Calculated properties

At the BEEF-vdW level, a substitutional Ti impurity at the Zr site in Hf3OZr in R-3m (substituted fraction x = 1/7) (remark: doubtful: it includes the strain energy of another functional's geometry) shows a substitution energy E_sub of 0.20 eV.

At the PBEsol level, Au substituting for Hg in Mg3HgSe4 in Pmn21 (1 in 4) shows a substitution energy E_sub of 1.66 eV.

At the r2SCAN level, Se substituting for Ge (site 1 of 2) in Ge in P43212 (1 in 48) shows a substitution energy E_sub of 1.02 eV.

At the r2SCAN level, a substitutional Lu impurity at the La site in AlLa3MnS7 in P6_3 (substituted fraction x = 1/6) (remark: not the ground state) shows a substitution energy E_sub of 0.98 eV.

According to r2SCAN, a substitutional Cu impurity at the Zn site (site 1 of 2) in β-zinc diphosphide in P2_1/c (substituted fraction x = 1/8) (remark: doubtful) has a substitution energy E_sub of 0.48 eV.

At the r2SCAN+rVV10 level, a substitutional Cu impurity at the Ge site in Al4CoGe2Sc2 in I4/mmm (substituted fraction x = 1/8) shows a substitution energy E_sub of 1.17 eV.

At the r2SCAN+SOC level, a substitutional Zr impurity at the Y site (site 2 of 2) in Ga4Y3Zn2 in C2/m (substituted fraction x = 1/9) shows a substitution energy E_sub of 0.52 eV.

At the r2SCAN level, a substitutional Sr impurity at the Ca site in Al3CaGe in P1 (substituted fraction x = 1/5) (remark: doubtful: it includes the strain energy of another functional's geometry) shows a substitution energy E_sub of -0.18 eV.

At the PBEsol level, Mn substituting for Fe in Cr3Fe3GeAs2 in P31m (1 in 9) (remark: doubtful) shows a substitution energy E_sub of 0.12 eV.

According to rVV10, a substitutional Pb impurity at the As site (next to 3 Se) in As2SSe2 in P-1 (substituted fraction x = 1/12) has a substitution energy E_sub of -0.24 eV.

At the PBEsol level, Bi substituting for Se (6-fold site) in BaCu4Se3 in Cmcm (1 in 12) shows a substitution energy E_sub of 1.44 eV.

At the HSE06 level, a substitutional vanadium impurity at the Ti site in B2O6SnTi in R-3 (substituted fraction x = 1/4) (remark: doubtful: it includes the strain energy of another functional's geometry) shows a substitution energy E_sub of 2.16 eV.

According to PBEsol, a substitutional In impurity at the Al site (next to 8 Al and 3 Mn) in gamma2-Al8Mn5 in R3m (substituted fraction x = 1/16) (remark: doubtful) has a substitution energy E_sub of 1.06 eV.

According to HSE06, a substitutional Cd impurity at the Cu site (site 2 of 3) in Cu2InO4Sc in C2/m (substituted fraction x = 1/8) (remark: doubtful: it includes the strain energy of another functional's geometry) has a substitution energy E_sub of 1.25 eV.

According to PBEsol, Si substituting for Ga (site 3 of 3) in In5Ga3Sb8 in P1 (1 in 6) (remark: doubtful) has a substitution energy E_sub of 1.07 eV.

According to PET-MAD-S 1.6 (machine-learned potential), a substitutional Pt impurity at the Ir site in Al3CuHf3Ir2 in P31m (substituted fraction x = 1/6) has a substitution energy E_sub of -0.22 eV.